Formula	Symmetry	System	Method	Remark	Result
Sr2Pt3Sn	No. 166	substitutional La impurity at the Sr site (La_Sr), 1 in 8	vdW-DF2	-	density of states within about 0.4 eV of the Fermi level 0.465 states/eV per atom
TiZn6	No. 166	-	r²SCAN	-	volume 15.1 Å³/atom
scheelite-type ScVO4	-	substitutional Mn impurity at the vanadium site (Mn_V), 1 in 4	r²SCAN+rVV10	-	net spin moment of the cell 2 μB; largest spin moment on one atom 1.580 μB
Rh8In	No. 139	(1 1 0) face, 11.5 Å film	PBEsol	-	density of states within about 0.2 eV of the Fermi level 1.631 states/eV per atom
LaSbP2	Cm	(010) surface, 11.9 Å film	r²SCAN	-	electron affinity 4.24 eV
Pd3Ni4	No. 160	(11-20) face, 6.6 Å film	PBEsol	-	work function 4.70 eV
V2FePt5	No. 65	-	MACE-MPA-0 (machine-learned potential)	-	volume 14.6 Å³/atom
Hg5SeTe4	No. 8	(0 1 0) face, 4.6 Å film	PBEsol	-	ionization potential 5.05 eV
InGa3P3Sb	Pm	-	HSE06	-	volume 23.6 Å³/atom
Nb2CN	No. 187	-	v2-sregTM	-	density of states within about 0.2 eV of the Fermi level 0.429 states/eV per atom
Sc4Ru3In	No. 123	neutral vacancy on the In sublattice (V_In), 32-atom cell	HSE06	-	density of states within about 0.4 eV of the Fermi level 0.448 states/eV per atom
Rb2PoBr6	No. 225	-	r²SCAN	-	electron effective mass 0.43 m_e
TaNb3Mo	No. 2	-	r²SCAN	-	density of states within about 0.2 eV of the Fermi level 1.103 states/eV per atom
Sr2Ag3Zn	Fmmm	Ba substituting for Sr (next to 8 Ag and 4 Zn), 1 in 12	PBEsol	-	density of states within about 0.4 eV of the Fermi level 0.513 states/eV per atom
Si6CGe5	Pm	neutral C interstitial, 24-atom cell	HSE06	doubtful: the average over energy may be far from the value at the Fermi level itself, and can even change the other way	density of states within about 0.4 eV of the Fermi level 0.030 states/eV per atom
BaMgAu2Zn	No. 119	-	LDA	-	density of states within about 0.2 eV of the Fermi level 0.407 states/eV per atom